DFT results

* vacuum-separated HfO2 (011) slab containing 8 cation planes and constructed from the non-centrosymmetric orthorhombic structure (space group Pca2_1), polar axis c, at +3% biaxial strain, bare, faces named by its polarization as cut: one-shot HSE06 on r2SCAN+rVV10 orbitals and geometries (remark: not checked against measurements) relative energy of the identically strained bulk counterpart (unstrained monoclinic P21/c bulk taken as zero) 132.1 meV per cation